DFT results

Formula & System & Theory & Remark & Energy relative to the bulk monoclinic (P21/c) phase and free H2O at 0 K [meV per cation] \\
\hline
unsupported 8-cation-layer Hf$_{0.5}$Zr$_{0.5}$O$_2$ (011) slab cleaved from the monoclinic P21/c phase & Hf and Zr in alternate planes, with 4 H2O taken up on each face per 38 Å² cell & PBEsol on r²SCAN+rVV10 geometries & not checked against measurements & -174.4 \\
unsupported 5-cation-layer HfO$_2$ ($\bar{1}$11) slab cleaved from the monoclinic P21/c phase & with 5 H2O taken up on each face per 44 Å² cell & LDA on r²SCAN+rVV10 geometries & not checked against measurements & -353.1 \\
a free-standing (001) film of 6 cation layers cut from monoclinic (P21/c) ZrO2 & with 3 H2O taken up on each face per 27 Å² cell & one-shot HSE06 on r²SCAN+rVV10 orbitals and geometries & not checked against measurements & -67.3 \\